DFT results

## LaIr6GeAs3 (P-6m2)
r²SCAN results
ΔH$_{f}$: -0.4 eV/atom

## rhombohedral Ca8Pd7ThF48 (R-3)
HSE06 results
ΔH$_{f}$: -2.6 eV/atom

## Cu$_{2}$ReCl$_{6}$ (C2/c, #15)
r²SCAN results
ΔH$_{f}$: -0.8 eV/atom

## Pb$_{2}$La$_{15}$Ga$_{2}$Al$_{13}$O$_{48}$ (R3, #146)
r²SCANh results
ΔH$_{f}$: -3.4 eV/atom

## LuPaO$_{4}$ (C2/m, #12)
r²SCAN results
ΔH$_{f}$: -4.0 eV/atom

## Ti$_{8}$SnGe$_{16}$O$_{47}$ (P1, #1)
HSE06 results
ΔH$_{f}$: -2.1 eV/atom

## Li2SiTe3 (Cmc21)
HSE06 results
ΔH$_{f}$: -0.6 eV/atom

## Ni$_{4}$CdGa$_{3}$Bi (P4/nmm, #129)
PBEsol results
ΔH$_{f}$: -0.3 eV/atom

## AgMo$_{7}$Te$_{3}$Se$_{11}$ (R3, #146)
r²SCAN+rVV10 results
ΔH$_{f}$: -0.5 eV/atom

## Na$_{2}$Li$_{2}$Ru$_{7}$Ga$_{2}$Al$_{6}$ (P4/nmm, #129), no spin
r²SCAN+rVV10 results
ΔH$_{f}$: -0.5 eV/atom

## ThGeS$_{4}$ (P2$_{1}$/c, #14)
r²SCAN+rVV10 results
ΔH$_{f}$: -1.3 eV/atom

## GaCH$_{3}$Te (P3m1, #156)
r²SCAN+rVV10 results
ΔH$_{f}$: -0.2 eV/atom

## PbS (C2/c)
r²SCAN+rVV10 results
ΔH$_{f}$: -0.6 eV/atom
experimental value: PbS (Fm-3m): formation enthalpy -99 kJ/mol, or -0.513 eV/atom (298 K)

## Zr4Cu4In3Ge (P-43m)
r²SCAN results
ΔH$_{f}$: -0.3 eV/atom

## La$_{4}$Mg$_{6}$IrSn$_{6}$ (Im$\bar{3}$m, #229)
r²SCAN results
ΔH$_{f}$: -0.6 eV/atom

## Zr3Sn2C2 (R-3m)
r²SCAN results
ΔH$_{f}$: -0.7 eV/atom

## Sc$_{37}$Si$_{30}$S$_{7}$ (Immm, #71)
r²SCAN results
ΔH$_{f}$: -1.1 eV/atom

## LiAgAl$_{6}$ (Fm$\bar{3}$m, #225)
r²SCAN results
ΔH$_{f}$: 0.0 eV/atom

## Sr$_{12}$BiV$_{7}$O$_{32}$ (P1, #1)
r²SCAN results
ΔH$_{f}$: -3.0 eV/atom

## MgAl$_{2}$ON$_{2}$HF (P$\bar{3}$m1, #164)
r²SCAN+rVV10 results
ΔH$_{f}$: -2.1 eV/atom

## Zr$_{2}$CoGa$_{8}$ (P4/mmm, #123)
r²SCAN results
ΔH$_{f}$: -0.4 eV/atom

## Ir$_{2}$Be$_{2}$Zn (I4/mmm, #139)
r²SCAN results
ΔH$_{f}$: -0.5 eV/atom

## HfTa$_{3}$Ir$_{4}$Ge$_{4}$ (P$\bar{4}$3m, #215), no spin
r²SCAN results
ΔH$_{f}$: -0.7 eV/atom

## Zn5I2O12 (R3)
r²SCAN results
ΔH$_{f}$: -1.0 eV/atom

## B$_{3}$S$_{3}$F$_{3}$ (P6$_{3}$/m, #176)
optB86b-vdW results
ΔH$_{f}$: -1.5 eV/atom

## Zr8In (I4/mmm)
r²SCAN results
ΔH$_{f}$: -0.1 eV/atom

## Mg$_{3}$In$_{2}$Ge$_{3}$Te$_{9}$ (P3m1, #156)
r²SCAN+rVV10 results
ΔH$_{f}$: -0.4 eV/atom

## Zr7NbNi8BAs7 (Pm)
PBEsol results
ΔH$_{f}$: -0.9 eV/atom

## Ti2CBr2 (R-3m)
r²SCAN+rVV10 results
ΔH$_{f}$: -1.3 eV/atom

## Sr$_{2}$PtHfO$_{6}$ (P2$_{1}$/c, #14)
r²SCAN results
ΔH$_{f}$: -2.7 eV/atom

## Mn2Si (P63/mmc)
r²SCAN results
ΔH$_{f}$: -0.3 eV/atom

## Cu$_{3}$PaSe$_{4}$ (P$\bar{4}$3m, #215)
r²SCAN+rVV10 results
ΔH$_{f}$: -0.5 eV/atom